Computed values

zirconium disilicide in Cmcm, suspended (110)-oriented film, 1.91 nm in thickness,, 32-layer slab, Si-terminated on both sides, outermost Si–Si interlayer spacing 0.37 Å before relaxation, transport along [1-10] at 300 K; RPBE on rescaled r2SCAN geometries (remark: not checked against measurements); ballistic conductance per width: 3.88 G₀/nm; ballistic conductance per cross-sectional area: 0.156 ×10¹⁵ S/m²; ratio to the bulk's ballistic conductance per area: 0.674; ratio to the bulk's conductivity (at the same constant relaxation time): 0.381
Re in P63/mmc, free-standing 4.02 nm thick (0001) film, 18 atomic layers, 300 K, current along [1-100]; DFT-r2SCAN (remark: not checked against measurements; a lower magnetic state may have been missed); ballistic conductance per width: 53.3 G₀/nm; ballistic conductance per cross-sectional area: 1.03 ×10¹⁵ S/m²; ratio to the bulk's ballistic conductance per area: 0.924; ratio to the bulk's conductivity (at the same constant relaxation time): 0.893